Simulation summary

ωB97M-V/SMD//B3LYP-D4 predicts that the aqueous cleavage of the Si-O bond of Si(OH)2-O in the ring Si(OH)2O(Si(OH)2O)2 (a cluster model of strained SiO2) by water (helped by H3PO4) (3 additional explicit water molecules, 1 M etchant, associative mechanism) (remark: this method missed its lab check) has an electronic energy of the reactant complex relative to the separated reactants of -74.4 kJ/mol.

rev-vdW-DF2 gives the band of the symmetric Si-C stretch of CH3 bonded to Si (one mode per cell) at the reacting site after the step Ge-H* + SiMe3(NMe2) → Ge-SiMe3* + HNMe2 on H-passivated Ge(111) surface with one H bonded to each top-layer Ge (lateral cell size 1.2 nm²) (remark: not checked against measurements; the product may have lower forms) an infrared intensity (per cell, field normal to the surface) of 6.1 km/mol.

ωB97X-D3(BJ) gives the gas-phase ligand exchange TaCl5 + Ga(CH3)3 → Ta(CH3)Cl4 + Ga(CH3)2Cl a reaction entropy at 298 K and 1 bar of 14.8 J/(mol K) and a zero-point contribution to the reaction enthalpy of 1.7 kJ/mol.

r²SCAN ΔSCF on r²SCAN+rVV10 geometries gives a surface O atom (bonded to 3 La, and to Zr of the adsorbate; 0.1 Å below the adsorbate-free surface's top heavy atom) beside the adsorbed product of the step O-H* + O-Zr(C5H5)(NMe2)2* → (O)2Zr(C5H5)(NMe2)* + HNMe2 (earlier: ZrCp(NMe2)3 binds at O-H and loses NMe2 as HNMe2) on hydroxylated hexagonal La2O3(0001) (10.0 OH/nm²) (surface coverage 0.83 nm⁻²) (remark: its lab check passed, but had no case like this; one of several forms of this termination; the surface is metastable, as it has a lower form; the substrate's O line converged slowly; the product may have lower forms) an initial-state part of the O 1s shift (relative to the substrate's own line) of 0.40 eV.

rev-vdW-DF2 gives SiH4* → SiH3* + H* on W-precovered, Si-terminated tetragonal WSi2(112) (18.5 W/nm²) (simulation cell of 1.24 nm² in the surface plane) (remark: this method missed its lab check on clean surfaces' barriers; the surface itself rearranges; the layer rearranges into a higher form than its reference, and a lower one may exist; the layer is metastable; only an estimate, as no saddle converged; it binds differently on the clean surface) an energy of the transition state less that on the clean surface, both relative to the gas of -2.58 eV.

ωB97M-V/SMD//B3LYP-D4 with no outer waters gives the aqueous equilibrium [Rh(H2O)6]³⁺ + C6H4N3⁻ ⇌ [Rh(C6H5N3)(OH)(H2O)4]²⁺ + H2O (ligand, in any protonation state: benzotriazole) (remark: this method missed its lab check; the method's mean absolute error on like measurements is 9.3 log units) a log10 of the binding constant at 25 °C of 23.2 and a standard Gibbs energy of reaction at 25 °C of -132.5 kJ/mol.

optB88-vdW//rev-vdW-DF2 gives HCO adsorbate on Ru(10-15) predosed with 1.2 dmbd per square nanometre (1.69 nm² cell, dmbd: 2,3-dimethylbutadiene) (remark: the same calculation in rev-vdW-DF2 missed its lab check on clean surfaces) a formation energy (against CH4(g), H2O(g) and H2(g)) of 0.64 eV.

r²SCAN predicts that the complex formed by substitutional Ga on the Hf site and substitutional C on the O site in ordered Hf0.5Zr0.5O2 in Pc (polar orthorhombic phase, alternating Hf and Zr (001) planes, +1 charge state, 4-fold coordinated O site, C1 symmetry) has a mean distance from C to 2 O neighbours (for the defect's C) of 1.476 Å and a net spin moment of 0 μB.

DD-PBE0 on HSE06 geometries gives the complex formed by an interstitial H atom and substitutional Ga on the Si site in zinc-blende Si0.5Ge0.5 in F-43m (an ordered alloy, charge -1, spin 1/2, about Cs symmetry, nucleus: Ge with 1 H at 1.72 Å, 2 Si at 2.36 Å and 1 Ga at 2.40 Å, 3.29 Å from the atom with the most spin) (remark: this charge is never the stable one; probably depends on the cell's size) a net spin on the atom (in its Voronoi cell) of 0.110 electrons.

binary-encounter-Bethe (BEB) theory on G0W0 levels//ωB97X-D3(BJ) gives gaseous Si(OMe)3(StBu) (name: (tert-butanethiolato)trimethoxysilane) (remark: not checked against measurements) an electron-impact ionization rate coefficient (Maxwellian electrons, kT = 2 eV) of 7.2e-16 m³/s, an electron-impact ionization rate coefficient (Maxwellian electrons, kT = 3 eV) of 6e-15 m³/s, an electron-impact ionization rate coefficient (Maxwellian electrons, kT = 5 eV) of 4.1e-14 m³/s and an electron-impact ionization rate coefficient (Maxwellian electrons, kT = 10 eV) of 2.2e-13 m³/s.

HSE predicts that the complex formed by substitutional Ti on the Hf site and substitutional F on the O site in zircon-type hafnium silicate (charge 0, spin 1/2, about Cs symmetry, nucleus: F with 1 Si at 1.65 Å and 1 Hf at 2.23 Å, part of the defect, 2.77 Å from the atom with the most spin) (remark: in a test radical the isotropic part was over 25% off the all-electron value) has an isotropic ¹⁹F hyperfine coupling a of 95.6 MHz and an axial ¹⁹F hyperfine coupling b (A∥ = a + 2b) of 14.5 MHz.

HSE06-D3(BJ)//r²SCAN+rVV10 predicts that the etch step (*N)(*O)2Si(OH) + H2O(g) → (*N)(*O)Si(OH)2 + *OH (H2O breaking the Si-O back bond, with a neighbouring group of the surface as the proton's relay) on amorphous Si2N2O surface bearing 1.7 NH2 groups, 3.4 OH groups and 3.4 NH groups per square nanometer (surface Si with pre-reaction bonds to O of 1.62, 1.63 and 1.63 Å and to N of 1.71 Å, of which the 1.63 Å one breaks, lateral cell area 1.18 nm²) (remark: r2SCAN+rVV10 missed its lab check on barriers; a lower path may exist; its edge-sharing tetrahedra may be unusually reactive; one patch of a glass that a learned potential made; one site of one small amorphous model; the surface is metastable, as it has a lower form) has an activation barrier (from the adsorbed state) of 2.79 eV, a transition-state energy (relative to the separated reactants) of 1.86 eV and a reverse barrier of 1.72 eV.

detailed balance with unit sticking on RPBE//rev-vdW-DF2 predicts that CH3CH2CHCH2 on Ir(100) (remark: the same calculation in rev-vdW-DF2 missed its lab check on binding energies) has a log10 of the desorption rate constant in s⁻¹ (200 °C) of 11.6, a log10 of the desorption rate constant in s⁻¹ (300 °C) of 12.7 and a log10 of the desorption rate constant in s⁻¹ (400 °C) of 13.4.

r²SCAN-D4/SMD//B3LYP-D4 gives the cleavage of the Ge–Si bond by aqueous HF2⁻ in the GeH2F-SiH3 cluster model of SiGe (3 additional explicit water molecules, 1 M etchant, associative mechanism) (remark: this method missed its lab check; rough, as its top isn't a saddle; ωB97M-V's barriers for Ge and SiGe are far above those from measured etch rates) a Gibbs energy barrier at 25 °C (largest rise from the reactants or any minimum reached first) of 146.5 kJ/mol and a log10 of the Eyring rate per bond in s⁻¹ (25 °C, 1 mol/L of etchant) of -12.9.

r²SCAN-D4//ωB97X-D3(BJ) predicts that the gas-phase reaction of AlF3 with CH3C(O)OH to form Al(CH3C(O)O)F2 by proton transfer and HF elimination (remark: the same calculation in ωB97M-V missed its lab check on activation energies; the saddle lies below the separated products) has an activation enthalpy at 298 K (from separated reactants, singlet path) of -63.7 kJ/mol.

RPBE ΔSCF on r²SCAN+rVV10 geometries predicts that a B atom (in BCl; bonded to Cl, and to 4 Ta of the surface) of reacted BCl3 (split into BCl (on Ta) and 2 × Cl (on Ta)) on bare (110)-oriented tantalum surface (surface coverage 0.81 nm⁻²) (remark: its lab check passed, but had no case like this; other products may be lower) has a core-level B 1s binding energy (from the Fermi level, calibrated to one measured line) of 188.46 eV.

DD-RSH-CAM gives substitutional Sn on the Al site in tetragonal ordered In0.5Al0.5P in P-4m2 a distance from the Sn atom to its nearest neighbour, P (charge 0) of 2.58 Å, a displacement of the Sn atom from the lattice site (charge 0) of 0.15 Å, a distance from the Sn atom to its nearest neighbour, P (charge -1) of 2.65 Å and a displacement of the Sn atom from the lattice site (charge -1) of 0.42 Å.

rev-vdW-DF2 predicts that Rh(PF3) on Al/Rh-terminated RhAl(110) with 4.0 preadsorbed Al(CH3) per nm² (simulation cell of 1.01 nm² in the surface plane) (remark: this method missed its lab check on clean surfaces) has a formation energy (against Rh(s), HF(g), PH3(g) and H2(g)) of -3.43 eV and a change in adsorption energy from the clean surface (positive if weaker) of -1.28 eV.

PBEsol at r²SCAN's lattice gives the complex formed by substitutional S on the O site and substitutional N on the O site in zinc oxide (charge +2, C1 symmetry, local vibrational mode: the 3rd highest of 4, mainly a stretch of Zn-S, in a phonon gap) (remark: its lab check passed, but had no case like this) a harmonic wavenumber of 318 cm-1.

HSE06 ΔSCF on r²SCAN+rVV10 geometries gives an Al atom (in C2H6Al; bonded to 2 C, and to 2 S of the surface) of the adsorbed product of the step S-H* + AlMe3 → S-AlMe2* + CH4 on zinc-blende ZnS(110) at 1 ML H2S (one per top Zn), a third of it split into SH and H (surface coverage 0.82 nm⁻²) (remark: its lab check passed, but had no case like this; the surface is metastable, as it has a lower form; its calibration, in a metal, may not carry over; the product may have lower forms) a core-level Al 2p3/2 binding energy (from the vacuum level of the adsorbate-free surface, calibrated to one measured line) of 77.88 eV.

r²SCAN gives the (111) surface of NiGa in Pm-3m (16.6 Å slab, relaxed in the 1×1 cell, cut between atomic planes 0.83 Å apart, with Ga outermost on one side and Ni on the other) a work function (on the side cut with Ga outermost) of 4.73 eV and a work function (on the side cut with Ni outermost) of 4.56 eV.

r²SCAN + T-matrix and Boltzmann transport gives substitutional Al on the In site in rhombohedral indium gallium zinc oxide in R3m (ordered structure, neutral charge state, defect concentration 1×10²⁰ cm⁻³) (remark: this method missed its lab check; the real, disordered material conducts heat much less well) a lattice thermal conductivity at 300 K (along c) of 16.4 W/(m K).

binary-encounter-Bethe (BEB) theory on Hartree-Fock orbitals with an ωB97M-V threshold gives gaseous WCl5(NHtBu) (name: (tert-butylamido)pentachlorotungsten) (remark: not checked against measurements) a peak total electron-impact ionization cross section of 30.6 Å² and an electron energy at the peak of the ionization cross section of 75 eV.

r²SCAN gives a substitutional K dopant in cubic silver in Fm-3m a Bader charge of K of 0.66 e, a magnetic moment of K of 0 μB, a relaxation volume of 15.1 Å³ and a shortest K-Ag distance of 3.02 Å.

r²SCAN ΔSCF predicts that an O atom (neighbours Ga at 1.82 Å (which has 4 O), Ga at 1.83 Å (4 O), In at 2.55 Å (5 O); 2.4 Å from the defect) at interstitial H (charge -1; as H on metal; nearest metals Ga at 1.8 Å, In at 2.0 Å, In at 2.1 Å, Ga at 3.0 Å and Ga at 3.6 Å) in amorphous In-Ga oxide (In:Ga = 1:2) (remark: not checked against measurements; a learned potential made the glass; usually not the lowest form at this charge; without the cell's charged background, about 0.2 eV higher per unit of positive charge) has a core-level O 1s binding-energy shift (relative to its element's mean in the defect-free film) of -0.47 eV.

CCSD(T)//ωB97X-D3(BJ) gives the gas-phase dissociative electron attachment e⁻ + OsOF4 → OsF4 + O⁻ (remark: not checked against measurements; some of this molecule's thresholds have a large triples correction; a ground state's spin is unsure) a thermochemical threshold energy at 0 K of 3.35 eV.

r²SCAN gives Tc on Ga's site in zinc-blende GaAs in F-43m (charge 0, atom: Ga with 4 As at 2.45 to 2.47 Å, 4.0 Å from the defect) a Bader charge of Ga (ground state) of 0.65 e and a change in the Bader charge of Ga (from the perfect crystal) of -0.02 e.

r²SCAN gives a free-standing 0.94 nm diameter [100] nanowire of orthorhombic rhodium silicide in Pnma (28 atoms per unit cell, composition Rh14Si14) a share of the bulk's bonds lost in the ideal cut (bonds of up to 2.89 Å) of 21 % and a share of undercoordinated atoms in the ideal cut of 64 %.

harmonic transition-state theory on optB88-vdW//rev-vdW-DF2 predicts that the elementary step CHC(O)CHC(O)O* + * → CC(O)CHC(O)O* + H* on Pt(111) (remark: the same calculation in rev-vdW-DF2 missed its lab check on barriers) has a log10 of the forward rate constant in s⁻¹ (200 °C) of 3.6, a log10 of the forward rate constant in s⁻¹ (300 °C) of 5.3, a log10 of the forward rate constant in s⁻¹ (400 °C) of 6.5 and a log10 of the backward rate constant in s⁻¹ (300 °C, per site at unit coverages) of 5.3.

harmonic transition-state theory on optB88-vdW//rev-vdW-DF2 gives AlCl3* dissociating into AlCl2* and Cl* on Al/Ni-terminated NiAl (110) precovered with 2.4 1-dimethylamino-2-propoxide per square nanometre (1.64 nm² cell, dmap: 1-dimethylamino-2-propoxide) (remark: the same calculation in rev-vdW-DF2 missed its lab check on clean surfaces' barriers; the layer has a lower arrangement that the search missed; the saddle has no imaginary mode on a rigid slab; the layer rearranges into a higher form than its reference, and a lower one may exist; may be too fast, as any rise to the separated fragments isn't counted) a log10 of the forward rate constant in s⁻¹ (200 °C) of 11.8, a log10 of the forward rate constant in s⁻¹ (300 °C) of 11.9 and a log10 of the forward rate constant in s⁻¹ (400 °C) of 12.0.

HSE predicts that substitutional Pt on the Zr site in monoclinic zirconia (charge -3, spin 1/2, about C1 symmetry, nucleus: O with 1 Pt at 2.03 Å and 3 Zr at 2.07 to 2.23 Å, 2.03 Å from the atom with the most spin) (remark: this charge is never the stable one) has an isotropic ¹⁷O hyperfine coupling a of -9.41 MHz, an axial ¹⁷O hyperfine coupling b (A∥ = a + 2b) of -2.18 MHz, a quadrupole coupling eQVzz/h of ¹⁷O of -2.97 MHz, a field-gradient asymmetry η of 0.21, a net spin on the atom (in its Voronoi cell) of 0.016 electrons and a net s spin on the atom (in its PAW sphere) of 0.001 electrons.

PBEsol on r²SCAN+rVV10 geometries predicts that a polar Pca2_1 Hf0.5Zr0.5O2(001) slab between the Ti faces of two TiN(111) electrodes shorted together (8 cation planes thick, ordered alloy, rock-salt TiN strained to fit the film, abrupt single-domain model, polarization counted from cubic fluorite, with La in place of all the outermost cations and 1/2 O removed for each outermost cation at its top interface, polarized toward the top interface) (remark: not checked against measurements; sensitive to spin) has an out-of-plane electric field in the film (negative if it opposes the polarization) of 0.6 MV/cm.